Ta2Ca2O7 [Cmcm], at 20 GPa | PBEsol | min. optical phonon freq. at Γ (imag. as negative): -208.5 1/cm | average electronic part of the relative permittivity: 4.674 | static refractive index n(0) averaged over directions: 2.162